DFT results

Task: estimate the r2SCAN+D4 result for Na₃Sr₃Zn₃BiAs₂ (Imm2).
Answer: electron band mass 0.27 m_0

Task: estimate the PBEsol result for ZnAg₂SiS₄ (Pmn2₁).
Answer: electron band mass 0.19 m_0

Task: estimate the PBEsol result for CsTaOBr₄ (C2) (remark: doubtful).
Answer: electron band mass 1.94 m_0

Q: What does optB88-vdW give for LaGaSe₂ (P2₁)?
A: The electron band mass is 0.39 m_0.

Q: What does LDA give for BeCd₂ZnS₄ (R3m)?
A: The electron band mass is 0.17 m_0.

Task: estimate the PBEsol result for KAgPbF₆ (P312).
Answer: electron band mass 0.97 m_0

Q: What does PBEsol give for Y3Sc2GaN6 (Cmmm) (remark: doubtful: the gap is so narrow that the bands may be inverted)?
A: The electron band mass is 0.20 m_0.

Q: What does r²SCAN give for ordered AuBr₀.₂₅Cl₀.₇₅ (Amm2)?
A: The electron band mass is 0.23 m_0.

Q: What does HSE06 give for Sr3PbO4 (Pm-3m)?
A: The electron band mass is 0.33 m_0.

Q: What does TASK give for CaPb₂Br₆ (C2/m) (remark: doubtful)?
A: The electron band mass is 0.69 m_0.

Task: estimate the r2SCAN+rVV10 result for Hf₃PtS₇Te (R3m).
Answer: electron band mass 0.48 m_0

Task: estimate the TASK result for MgCd3STe3 (P3m1).
Answer: electron band mass 0.18 m_0